First-principles data

Ru(10-10) + 6.5 S/nm² (adsorbed on the bare surface), reaction S(g) → S(surface), 0.92 nm² surface cell by r²SCAN+rVV10 (remark: this method missed its lab check; r2SCAN+rVV10's magnetism here may be an artefact) -> mean reaction energy (from zero up to this coverage) -5.96 eV
interstitial H near Si3N4 on polar GaN faces, inside the a-Si3N4 film, 4.7 Å from its boundary with nitrogen-face GaN(000-1) (interface no. 2), bonding partners 1 N at net charge +1, 1 Si at net charge -1 by r2SCAN meta-GGA (remark: one site in one model; one charge is only metastable; the same calculation in HSE06 missed its lab check) -> transition level above valence band of GaN (+1/-1) 2.52 eV